First-principles data

(10-10) hcp lead surface (P6_3/mmc), 9.0 Å slab
functional: GGA-PBEsol
surface energy: 0.4 J/m²
measured: Pb (Fm-3m): mean surface energy = 0.56 J/m² (generally measured just below the melting point)

Fe (Fm-3m), (110) surface, 8.4 Å film
functional: GGA-PBEsol
remark: doubtful
surface energy: 3.6 J/m²
measured: Fe (δ, Im-3m): mean surface energy = 1.91 J/m² (at melting point, in argon, zero creep)

(10-10) trigonal MoTaN2 surface (P-3m1), 9.9 Å slab
functional: GGA-PBEsol
remark: doubtful: it includes the strain energy of another functional's geometry
surface energy: 2.3 J/m²

(10-10) trigonal TlKCl2 surface (P-3m1), 15.0 Å slab
functional: SCAN
remark: doubtful: it includes the strain energy of another functional's geometry
surface energy: 0.2 J/m²

(100) tetragonal PdHf2 surface (I4/mmm), 6.5 Å slab
functional: BLYP
remark: doubtful: it includes the strain energy of another functional's geometry
surface energy: 1.6 J/m²

(100) monoclinic Sc4YN5 surface (C2/m), 9.4 Å slab
functional: GGA-PBE
surface energy: 2.8 J/m²

(110) tetragonal ZnPdTi2 surface (P4/mmm), 4.5 Å slab
functional: PET-OMAD-S (machine-learned potential)
surface energy: 1.6 J/m²

(010) orthorhombic platinum silicide surface (Pnma), 3.6 Å slab
functional: PET-MAD-S 1.6 (machine-learned potential)
surface energy: 1.2 J/m²

cubic lead fluoride (PbF2) (Fm-3m), (111) facet, 10.4 Å slab
functional: GGA-PBE
surface energy: 0.2 J/m²

RuIr (P-6m2), (11-20) surface, 6.8 Å film
functional: GGA-PBE
remark: doubtful: it includes the strain energy of another functional's geometry
surface energy: 3.3 J/m²

cubic cobalt antimony sulfide (CoSbS) (P2_13), (001) facet, 5.8 Å slab
functional: GGA-PBEsol
surface energy: 0.9 J/m²

quartz (silica) (P3_121), (0001) facet, 5.5 Å slab
functional: Vashishta (force field)
surface energy: 0.4 J/m²
measured: SiO2 (quartz, P3121): mean surface energy = 0.78 J/m² (powder)

(010) monoclinic ordered Ta0.5Nb0.5P surface (Cm), 5.0 Å slab
functional: PET-OMat-S (machine-learned potential)
surface energy: 2.6 J/m²

(100) orthorhombic Cr3B4 surface (Immm), 4.4 Å slab
functional: r2SCAN+rVV10
remark: doubtful: it includes the strain energy of another functional's geometry
surface energy: 4.2 J/m²

monoclinic silver (Ag) (C2/m), (100) facet, 10.3 Å slab
functional: GGA-PBE
surface energy: 0.9 J/m²
measured: Ag (Fm-3m): mean surface energy = 1.14 J/m²

In3P2Sb (P3m1), (11-20) surface, 6.5 Å film
functional: PET-MAD-S 1.6 (machine-learned potential)
surface energy: 0.6 J/m²

(100) orthorhombic Pb7La3 surface (Cmmm), 7.1 Å slab
functional: GGA-PBE
remark: doubtful: it includes the strain energy of another functional's geometry
surface energy: 0.6 J/m²

CuAl3 (P-3m1), (10-10) surface, 7.3 Å film
functional: GGA-PBE
remark: doubtful: it includes the strain energy of another functional's geometry
surface energy: 0.6 J/m²

(010) orthorhombic ordered Ta0.5Nb0.5 surface (Cmmm), 18.6 Å slab
functional: SevenNet-0 (machine-learned potential)
surface energy: 2.3 J/m²

Sc3InAlN5 (I4mm), (110) surface, 4.4 Å film
functional: DFT-LDA
surface energy: 1.3 J/m²

tetragonal aluminum tantalate (AlTaO4) (I4_1md), (110) facet, 4.6 Å slab
functional: vdW-DF-C09
remark: doubtful: it includes the strain energy of another functional's geometry
surface energy: 1.5 J/m²

(100) monoclinic Al2CuPt surface (P2_1), 4.7 Å slab
functional: GGA-PBEsol
surface energy: 1.3 J/m²

CdSb4 (P21/c), (010) surface, 12.1 Å film
functional: PET-MAD-S 1.6 (machine-learned potential)
surface energy: 0.4 J/m²

(11-20) rhombohedral Al2CS surface (R3m), 6.9 Å slab
functional: r²SCAN
surface energy: 1.3 J/m²

Fe4Co (C2/m), (100) surface, 10.4 Å film
functional: EAM (force field)
surface energy: 1.7 J/m²

(10-10) rhombohedral CoRh surface (R-3m), 6.0 Å slab
functional: GGA-PBEsol
surface energy: 2.6 J/m²

TaNbCTe (Imm2), (100) surface, 9.6 Å film
functional: vdW-DF-cx
remark: doubtful: it includes the strain energy of another functional's geometry
surface energy: 1.2 J/m²

(11-20) rhombohedral PbSi9 surface (R3m), 5.9 Å slab
functional: r²SCAN
surface energy: 1.1 J/m²

(001) B33 NiZr surface, 8.1 Å slab
functional: GGA-PBEsol
remark: doubtful: it includes the strain energy of another functional's geometry
surface energy: 2.4 J/m²

(010) orthorhombic W2NbTaSi8 surface (Cmm2), 12.0 Å slab
functional: GGA-PBEsol
surface energy: 2.4 J/m²

Ti3NbN4 (R-3m), (11-20) surface, 7.4 Å film
functional: PET-OMat-S (machine-learned potential)
surface energy: 2.4 J/m²

(001) rocksalt yttrium nitride surface, 12.3 Å slab
functional: GGA-PBEsol
remark: doubtful: it includes the strain energy of another functional's geometry
surface energy: 1.1 J/m²